Simulation summary

[r²SCAN] U3Ga5 (Cmmm), Ge substituting for Ga (site 2 of 3), 20% Ge: N(E) within ~0.4 eV of E_F = 1.397 states/eV per atom
[GGA-PBEsol] ZnGa3Al12 (P4/mmm) (remark: doubtful): N(E) within ~0.4 eV of E_F = 0.428 states/eV per atom